Calculated properties

According to PBE0-D3(BJ)//ωB97X-D3(BJ), the gas-phase dissociative electron attachment e⁻ + SiMe2(OH)2 → SiMe2(OH)⁻ + OH (remark: not checked against measurements) has a reaction threshold energy from thermochemistry at 0 K of 4.71 eV.
At the harmonic transition-state theory on rev-vdW-DF2 level, the reaction Ta(N(CH3)2)5* + H* → Ta(N(CH3)2)4* + HN(CH3)2* on Si-terminated TaSi2(10-12) (remark: this method missed its lab check on barriers; the saddle is only one stage's, and another may be higher; DFT didn't follow the whole path) shows a log10 of the forward rate constant in s⁻¹ at 200 °C, per site at unit coverages of 6.6, a log10 of the forward rate constant in s⁻¹ at 300 °C, per site at unit coverages of 7.6, a log10 of the forward rate constant in s⁻¹ at 400 °C, per site at unit coverages of 8.3 and a log10 of the reverse rate coefficient in s⁻¹ per surface site at 300 °C, for unit coverages of the reacting species of -1.7.
At the CCSD(T)//ωB97X-D3(BJ) level, the gas-phase reaction ZrF₄ + HCl → ZrClF₃ + HF (remark: the same calculation in ωB97M-V missed its lab check on transition metals' reaction enthalpies) shows an enthalpy change of the reaction at 298 K of 21.6 kJ mol⁻¹.
At the PBE0-D3(BJ)//ωB97X-D3(BJ) level, the gas-phase dissociation Zr(OH)3 → Zr(OH)2 + OH (remark: not checked against measurements; a ground state's spin is unsure) shows a bond dissociation energy (BDE) at 0 K of 5.55 eV.
At the r²SCAN+rVV10 level, Sc/Ta co-substituted Pca2₁ HfO₂ (Sc on 3.12% of cation sites, Ta on 3.12% of cation sites) (no applied stress, one quasirandom Hf₃₀ScTaO₆₄ supercell, single-domain homogeneous reversal by way of the T phase (P4_2/nmc)) (remark: not checked against measurements) shows a polarization switching barrier of 84.4 meV per formula unit, a ΔE between final and initial polarization states, E_final − E_initial, with dopants kept on their original sites of -0.3 meV per formula unit and a spontaneous polarisation along c, taken as half the switched charge of 54.1 μC/cm².
According to scalar-relativistic r²SCAN, an isolated system of one neutral oxygen atom and one neutral argon atom (lowest state found, repulsive part of V(R), classical collision of moving O with stationary Ar, lab-frame projectile energy) (remark: not checked against measurements) has a nuclear stopping cross section at 140 eV of 117 eV Å², a nuclear stopping cross section at 420 eV of 208 eV Å², a nuclear stopping cross section at 1400 eV of 302 eV Å² and a nuclear stopping cross section at 4201 eV of 359 eV Å².
At the ωB97M-V//ωB97X-D3(BJ) level, the I + F dissociation channel of the isolated IF molecule (remark: not checked against measurements) shows a bond dissociation energy (BDE) at 0 K of 2.65 eV.
At the LAK + Landauer transport level, the Al-substituted Σ27 (1 -4 1)/(-11 -4 5) asymmetric boundary (Ru site, θ = 35.4°) of CsCl-type RuAl (lowest-energy configuration found, 1.77 antisites/nm²) (remark: the same calculation in r2SCAN missed its lab check on pure metals' clean boundaries) shows a RA of 1.69 fΩ m², an average probability that an electron coming from the (1 -4 1) grain is reflected of 68.5 %, an average probability that an electron coming from the (-11 -4 5) grain is reflected of 69.6 % and an area-normalised Landauer conductance, G/A of 0.4098 ×10¹⁵ S/m².
According to GGA-PBEsol, the band of the antisymmetric C-O stretch of O bonded to C and Hf (one mode per cell) at the reacting site after the step OH* + CF3COOH → O2CCF3* + H2O on hydroxylated (-111) surface of monoclinic HfO₂ with 2.3 terminal OH/nm² and 2.3 bridging OH/nm² (in-plane cell area of 1.3 nm²) (remark: not checked against measurements; the product may have lower forms) has an IR band intensity per simulation cell (electric field along the surface normal) of 0.0 km/mol.
According to r²SCAN, the asymmetric 50.1° grain boundary (2 -3 0)/(-2 8 -7) (Σ39) in fcc Cu (remark: a lower structure may exist) has a distance from the center of the largest interstitial hole to the nearest nucleus of 2.10 angstrom.
According to HSE06 on r²SCAN geometries, an O atom (neighbours Ga at 1.83 Å (which has 4 O), Ga at 1.86 Å (3 O), Zn at 1.99 Å (4 O); 3.2 Å from the defect) at an O vacancy holding one H (charge 0; as H on metal; the missing O was bonded to 3 Ga; nearest metals Ga at 1.8 Å, Ga at 1.8 Å, Ga at 2.0 Å, Ga at 3.5 Å and Zn at 3.5 Å) in amorphous 1:3:2 indium-gallium-zinc oxide (remark: not checked against measurements; a learned potential made the glass; it may ionize in a larger cell; this form is never the stable one in HSE06) has a ¹⁷O isotropic hyperfine coupling constant of -68.6 MHz, an oxygen-17 principal hyperfine parameter A of smallest magnitude of -60.4 MHz, a principal value of A(¹⁷O) with the second-largest magnitude of -60.8 MHz and a largest-magnitude ¹⁷O A-tensor principal component of -84.7 MHz.
At the ωB97M-V//ωB97X-D3(BJ) level, the SnCl₃ + I⁺ + 2e⁻ channel in the electron ionization of gas-phase SnCl₃I (remark: not checked against measurements) shows a reaction threshold energy from thermochemistry at 0 K of 12.66 eV.